1. Se solute atom at the [001] symmetric tilt Σ5 (210) grain boundary in face-centred cubic Cu, most stable interstitial site, one solute atom per 0.86 nm²: r2SCAN (remark: this method missed its lab check) E_seg relative to a substitutional site in bulk Cu (negative if bound) -0.17 eV
2. Cl at the coincidence interface of Cu(111) with Ti-terminated TiN(111), substituting for Cu 1.1 Å from the interface plane, one solute atom per 0.66 nm², matched at 4:3 surface cells, rotated by 30°, TiN strained by -2.4% and -2.4%: r2SCAN (remark: not checked against measurements; an idealized interface, with no sites tried inside the TiN) E_seg relative to a substitutional site in bulk Cu (negative if bound) -0.91 eV
3. S at the metal/ceramic-type coincidence boundary joining Cu(111) to the Si-terminated (111) face of 3C-SiC, one solute atom per 0.72 nm², matched at 13:9 surface cells, rotated by 13.9°, SiC strained by -1.4% and -1.4%: PBEsol (remark: not checked against measurements; an idealized interface, with no sites tried inside the SiC) E_seg at the most favorable segregation site, relative to a substitutional site in bulk Cu (negative if bound) -1.15 eV
4. Ag at the coincidence interface of Cu(111) with N-terminated WC-type TaN(0001), substituting for Cu 0.8 Å from the interface plane, one solute atom per 0.66 nm², matched at 4:3 surface cells, rotated by 30°, TaN strained by -0.6% and -0.6%: r2SCAN (remark: not checked against measurements; an idealized interface, with no sites tried inside the TaN) E_seg relative to a substitutional site in bulk Cu (negative if bound) 0.31 eV
5. Mo at the coincidence interface of Cu(111) with β-Si3N4(0001), one solute atom per 0.50 nm², matched at 9:1 surface cells, rotated by 0°, Si3N4 strained by -0.3% and -0.3%: PBEsol (remark: not checked against measurements; an idealized interface, with no sites tried inside the Si3N4) E_seg at the most favorable segregation site, relative to a substitutional site in bulk Cu (negative if bound) -0.47 eV